triclinic Rb2Sb2SSe3 [P1], As_Se defect (site 1 of 3), sublattice concentration 1/12 / r2SCAN / substitutional energy 1.83 eV
orthorhombic Cd2Zn2SSe3 [Amm2], Ga_Cd defect, sublattice concentration 1/8 / LDA (remark: doubtful: it includes the strain energy of another functional's geometry) / substitutional energy 0.74 eV
Cu2AlTeSe2 [Cm], P substituting for Te, 1 in 6 / HSE06 (remark: doubtful: it includes the strain energy of another functional's geometry) / substitutional energy 1.24 eV
Ni9Sn2Sb [P4/mmm], Au substituting for Ni (site 4 of 4), 1 in 36 / PBEsol / substitutional energy 0.86 eV